Simulation summary

formula & system & method & remark & result \\
\hline
interstitial O near the interface of a-SiO2 on a-InGaZnO4 (interface model 2) & 6.3 Å into the amorphous InGaZnO4 from interface 2, bonded to 1 Ga + 1 In + 1 Zn at charge +2, bonded to 1 Ga + 1 In + 1 Zn at charge -2, Fermi level at the VBM of amorphous InGaZnO4, against O2 molecules & hybrid DFT (HSE06) & one site in one model; the defect moves or rebonds away from this site; its depth differs with its charge; not checked against measurements & formation energy (charge -1) 3.19 eV \\
Ni(CH3N(CH2)CH2CH2N(CH3)CH3)Cl2 adsorbed on the Al-terminated Ni2Al3(10-11) surface & - & optB88-vdW//rev-vdW-DF2 & the same calculation in rev-vdW-DF2 missed its lab check & formation energy (against Ni(s), CH4(g), NH3(g), HCl(g) and H2(g)) -0.01 eV \\